We ran r²SCAN+rVV10 on the (100) surface of Cd4SnSe5 (space group I4/mmm) (6.0 Å film) and found that its work function φ is 4.64 eV.